compound; symmetry; system; theory; remark; result
NiAu5; C2/m; (100) surface, 13.1 Å film; HSE06 hybrid DFT; doubtful; work function 5.0 eV
Co2 Ga1 Y2; P4/mbm, no. 127; neutral missing Ga atom (V_Ga), 30-atom supercell, referenced to the pure elements; BEEF-vdW; doubtful: it includes the strain energy of another functional's geometry; E_f 2.2 eV
VPd5Au2; I4/mmm; (100) surface, 9.8 Å film; HSE06 hybrid DFT; doubtful: it includes the strain energy of another functional's geometry; surface energy γ 1.0 J m-2
Hf1 O6 Pb2 Ru1 (100) surface; I4/m, no. 87; d_slab = 11.3 Å; DFT (PBEsol); -; magnetic moment per atom 0.2 μ_B/atom
Ag2 Al4 Cu1 (110) surface; Imm2, no. 44; d_slab = 11.3 Å; EAM (force field); -; surface energy γ 1.0 J m-2
RbMgSb; P4/nmm; -; r2SCAN+D3(BJ); doubtful: it includes the strain energy of another functional's geometry; enthalpy of formation -0.7 eV/atom
Au1 Se3 Sr1 Y1 (010) surface; P2_1/m, no. 11; d_slab = 4.1 Å; r2SCAN+D3(BJ); -; theoretical energy band gap 1.7 eV
Nb1 S2; P-6m2, no. 187; nanosheet, 1L; rVV10; -; work function 6.2 eV